With r2SCAN meta-GGA, we obtain for As2Fr2Sb (C2/m) a formation energy from the elements of -0.50 eV per atom. Calculations on Al3Cu10Ga2Zn (Amm2) with PET-OMAD-S (machine-learned potential) (remark: doubtful: it relaxed to a cell whose proportions differ from the given one's by over 8%) yield a formation energy from the elements of -0.16 eV per atom.